Calculated properties

[PBEsol+U] inverse trirutile Cr2TeO6, no spin (remark: doubtful: it includes the strain energy of another functional's geometry): total energy with respect to the ferromagnetically initialized calculation = 2201 meV per Cr atom
[DFT-PBEsol] Al2 Fe8 Si1 in C2/m, No. 12, spins alternating (010) planes: magnetic moment per atom = 0.00 Bohr magnetons per atom
[DFT-HSE06] TaSn2PtTe8 in P3m1: density of electronic states g(E) within roughly 0.4 eV on either side of the Fermi level = 0.314 states/eV per atom
[DFT-r2SCAN] C2 S1 Sb1 Zr4 in P-6m2, No. 187: lattice constant a = 3.440 Å, lattice parameter c = 13.09 Å, density = 6.720 g/cm^3, average nearest-neighbour interatomic distance = 2.463 Å